{"formula": "trivalent silicon defect (neighbors: 2 Ge + 1 O) near the interface of Si-lattice-matched strained Si0.75Ge0.25(001) with a HfO2-on-SiO2 dielectric", "case": "0.4 Å into the Si0.75Ge0.25 from interface 4, the lower (001) face of Si0.75Ge0.25 against SiO2, total charge 0, reaction: among the atoms of Si-H + HCl, a step that breaks Si-H, O-H and Hf-Cl and forms Si-Cl and H-H", "xc": "r2SCAN + transition-state theory with a kT/h prefactor", "remark": "one path at one site in one model; a more direct path may be much lower; not checked against measurements", "log10 of the zero-point-corrected forward rate per second (at 125 °C)": -11.4, "log10 of the zero-point-corrected forward rate per second (at 400 °C)": -1.2}
{"formula": "N DB with two Si back bonds near the Si3N4/GaN interfaces on the polar faces", "case": "5.2 Å into the amorphous Si3N4 from interface 1, the Ga face, (0001), of GaN against Si3N4, total charge 0, reaction: N• + H2 → N-H + H", "xc": "r2SCAN+rVV10 + transition-state theory with a kT/h prefactor", "remark": "one path at one site in one model; not checked against measurements", "log10 of the zero-point-corrected forward rate per second (at 125 °C)": 6.8, "log10 of the zero-point-corrected forward rate per second (at 400 °C)": 9.6, "log10 of the zero-point-corrected reverse rate per second (at 125 °C)": 4.8, "log10 of the zero-point-corrected reverse rate per second (at 400 °C)": 8.3}
{"formula": "a-SiO2/a-InGaZnO4 interface with a nearby oxygen vacancy", "case": "1.3 Å into the amorphous InGaZnO4 from interface 1, total charge +1, reaction: H in the O vacancy → the vacancy + H on a nearby anion", "xc": "HISS + transition-state theory with a kT/h prefactor", "remark": "one path at one site in one model; not checked against measurements", "log10 of the zero-point-corrected forward rate per second (at 125 °C)": -9.1, "log10 of the zero-point-corrected forward rate per second (at 400 °C)": 0.1}
{"formula": "Si dangling bond backed by two O and one Si near the SiO2/Si(001) interface (model 2)", "case": "0.9 Å into the amorphous SiO2 from interface 1, total charge +1, reaction: Si-H + H in a bond of the channel → bare Si + H2", "xc": "HISS + transition-state theory with a kT/h prefactor", "remark": "one path at one site in one model; the bonds that change differ from those named; the same calculation in HSE06 missed its lab check", "log10 of the zero-point-corrected forward rate per second (at 125 °C)": -5.9, "log10 of the zero-point-corrected forward rate per second (at 400 °C)": 2.0}
{"formula": "near-interface C dangling bond with three Si neighbours in SiO2 on the polar 4H-SiC surfaces", "case": "0.8 Å into the 4H-SiC from interface 2, the C face, (000-1), of 4H-SiC against SiO2, total charge 0, reaction: C-H + HCl → C-Cl + H2", "xc": "HISS + transition-state theory with a kT/h prefactor", "remark": "one path at one site in one model; not checked against measurements", "log10 of the zero-point-corrected forward rate per second (at 125 °C)": -71.5, "log10 of the zero-point-corrected forward rate per second (at 400 °C)": -36.8, "log10 of the zero-point-corrected reverse rate per second (at 125 °C)": -41.1, "log10 of the zero-point-corrected reverse rate per second (at 400 °C)": -18.8}
{"formula": "a-HfO2/a-InGaZn4O7 interface with a nearby oxygen vacancy", "case": "5.4 Å into the amorphous HfO2 from interface 1, total charge +1, reaction: H in the O vacancy → the vacancy + H on a nearby anion", "xc": "HISS + transition-state theory with a kT/h prefactor", "remark": "one path at one site in one model; not checked against measurements", "log10 of the zero-point-corrected forward rate per second (at 125 °C)": -15.9, "log10 of the zero-point-corrected forward rate per second (at 400 °C)": -3.9, "log10 of the zero-point-corrected reverse rate per second (at 125 °C)": 8.0, "log10 of the zero-point-corrected reverse rate per second (at 400 °C)": 10.2}